We ran PBE0-D3(BJ)//ωB97X-D3(BJ) on the gas-phase dissociative ionization e⁻ + WCp(CO) → WCp + CO⁺ + 2 e⁻ (remark: not checked against measurements; a ground state's spin is unsure; a structure keeps a stray imaginary mode) and found that its Eth (thermochemical, 0 K) is 16.54 eV.